Crystal  Case  Theory  Remark  Harmonic wavenumber (intensity-weighted mean) [cm-1]  Harmonic wavenumber with D in place of H [cm-1]
α-cristobalite SiO2(101) with 4.9 single silanols per nm²  band of the O-H stretch of weakly hydrogen-bonded OH bonded to Si (the higher in wavenumber of 2 such; 2 modes per cell) at the reacting site before the step O-H* + Ru(EtCp)(dmpd) → O-Ru(EtCp)* + Hdmpd (dmpd = 2,4-dimethylpentadienyl), 1.6 nm² cell  r²SCAN+rVV10  such values missed their lab check in r2SCAN+rVV10  3773  2747